α-cristobalite SiO2(101) slab bearing 4.9 single silanols (≡Si-OH) per square nanometer of surface, band of the Si-O stretch of OH bonded to Si (mixed with the bend of OH bonded to Si; motion of the slab's own bonds; 6 modes per cell) at the reacting site before the step La-O-H* + HfCl4 → La-O-HfCl3* + HCl (earlier: LaCp3 binds at O-H and loses Cp as CpH, then H2O replaces the grafted group's Cp with OH, releasing CpH (twice)), 1.6 nm² cell by rev-vdW-DF2 (remark: such values missed their lab check in r2SCAN+rVV10; other bonds also changed, which the equation doesn't show) -> harmonic wavenumber (intensity-weighted mean) 868 cm-1